DFT results

HSEsol predicts that a (10-10) film of ordered Ba$_{0.5}$Sr$_{0.5}$ (about 11 Å thick, with Cs for the outermost Ba) has a computed VBM–CBM gap of 0.00 eV.